Ni2Pd4Pt3V (space group P4/mmm, no. 123) by r2SCAN -> atomic volume 14.1 Å^3/atom
magnesium-doped CuScO2 with a dopant concentration of 10^20.7 cm⁻³, annealed at 400 °C after growth at 1100 °C, an anion share of 1, a copper share of 0.5 and a hydrogen partial pressure of 10^−2 bar by r²SCAN (remark: hydrogen from H2 or its compound with the anion, whichever gives it the lower chemical potential) -> acceptor level above the valence band maximum 0.256 eV